{"formula": "Cu3AgO2", "sg": "R-3m", "case": "temperature: 900, bands: hse06, carriers: holes, doping: 19", "xc": "r²SCAN's bands fitted to HSE06's (with spin-orbit coupling)", "bandgap of the input band structure (HSE06 with SOC) [eV]": 1.82}
{"formula": "Ba2Mg4Bi3Sb", "sg": "P3m1", "xc": "r2SCAN", "atomic volume [Å^3/atom]": 34}